Formula, Space group, Case, Functional, Remark, Result
hexagonal osmium (Os), "P63/mmc, No. 194", "vacancy-assisted Be migration, Os-site substitutional–vacancy pair, vacancy also on the Os site", RPBE on r²SCAN geometries, the same calculation in r2SCAN missed its lab check on differences between solutes, diffusion activation energy at the equilibrium vacancy concentration 5.09 eV; diffusion activation energy at constant vacancy concentration 2.02 eV
orthorhombic ZnMgO2, "Pmc21, No. 26", "W_Zn center, atomically ordered alloy", DD-RSH-CAM, -, "shortest W–O bond length, q = +1 1.93 Å; displacement of W from the lattice site in charge state +1 0.33 Å; shortest W–O bond length, q = 0 1.79 Å; displacement of W from the lattice site in charge state 0 0.41 Å"
S vacancy with added H near the interface of amorphous HfO2 on monolayer MoS2, -, "1.5 Å from interface 1, on the MoS2 monolayer side", HISS, one site in one model; the passivant doesn't stay bonded at the defect; a broken-symmetry spin state; its depth differs with its charge; not checked against measurements, "passivation energy relative to molecular H2, EF at mid-gap of single-layer MoS2, negative when exothermic -1.77 eV"
the gas-phase protolysis Ni(CH2CHCH2)Cp + PH3 → Ni(PH2)Cp + CH3CHCH2, -, -, transition-state theory with Eckart tunneling on PBE0-D3(BJ)//ωB97X-D3(BJ), "the same calculation in ωB97M-V missed its lab check on rates; needs a change of spin, so may be far slower", log10(k∞/cm³ molecule⁻¹ s⁻¹) at 100 °C on the singlet surface -20.6; log10(k∞/cm³ molecule⁻¹ s⁻¹) at 200 °C on the singlet surface -19.2; log10(k∞/cm³ molecule⁻¹ s⁻¹) at 300 °C on the singlet surface -18.2; log10(k∞/cm³ molecule⁻¹ s⁻¹) at 400 °C on the singlet surface -17.5
cell of 16 CaO formula units in the NaCl structure with 8 Zn substituting for Ca, -, "one SQS supercell, lattice and ions fully relaxed", LDA, not checked against measurements, E − [0.5 E(rs-CaO) + 0.5 E(wz-ZnO)] 197.2 meV per formula unit
"AlN(0001), with three F for every four top Al atoms", -, "Cl atom (bonded to Si, and to Al of the surface; Cl-Si 2.09 Å, Cl-surface Al 2.38 Å) of intact adsorbed SiCl4, coverage 1.00 per nm²", r²SCAN+rVV10, "the slab has an unscreened polarization field; at best metastable, as a reacted form is lower; a bond of the surface opens", height h above the top non-H atom of the adsorbate-free slab 0.5 Å
3C-silicon carbide, -, "Fe_Si center, spin state with total moment 3 μB for defect charge +1 and 4 μB for defect charge 0", DD-r²SCAN + one-dimensional multiphonon theory with HSE06 coupling, "from an extrapolated curve; such values missed their lab check badly, and real capture can be far faster", "hole-capture cross section of the 0 charge state at 300 K, direct multiphonon process 3.8e-16 cm²"
"CdCl2 on SnSe2, parallel, AbC CaB stacking", -, "anion positions in capital letters, lowest plane first, strained to remove the lattice mismatch", LDA, not checked against measurements, relative stacking energy (AbC AbC taken as zero) 52.06 meV per unit cell; interlayer spacing d (between the facing atomic planes) 3.643 Å; ΔV (top vacuum − bottom vacuum) 54.1 mV